Simulation summary

With DFT (r2SCAN), we obtain for ZnS (P63mc) (wurtzite structure, in tension along [2-1-10], other stresses relaxed) a lateral strain normal to both the tensile axis and [0001] at 15% elongation of -6.5 %, a lateral strain normal to both the tensile axis and [0001] at 17.5% elongation of -7.6 %, a lateral strain normal to both the tensile axis and [0001] at 20% elongation of -8.9 %, a lateral strain normal to both the tensile axis and [0001] at 22.5% elongation of -10.2 %, a lateral strain normal to both the tensile axis and [0001] at 25% elongation of -11.5 % and a lateral strain normal to both the tensile axis and [0001] at 27.5% elongation of -12.9 %.
Calculations on Ta (Im-3m, no. 229) (under uniaxial tension along [111], all other stress components relaxed) with DFT (r2SCAN) (remark: the structure may change to another form before the highest stress; past the first instability in r2SCAN) yield a lateral strain normal to both the tensile axis and [1-10] at 20% elongation of -5.7 %.
With r2SCAN+rVV10, we obtain for MoS2 (P63/mmc) (2H polytype, in tension along [10-10], other stresses relaxed) a transverse strain along [-12-10] at 30% tensile strain of -5.1 %.
With DFT (r2SCAN), we obtain for an ordered alloy with Sc substituting for 1 of 8 Ti atoms in TiN (Fm-3m, no. 225) (neutral Ti7ScN8 cell of symmetry Fm-3m, in tension along [100], other stresses relaxed) a transverse strain along [010] at 15% tensile strain of -2.1 %, a transverse strain along [010] at 17.5% tensile strain of -2.4 % and a transverse strain along [010] at 20% tensile strain of -2.7 %.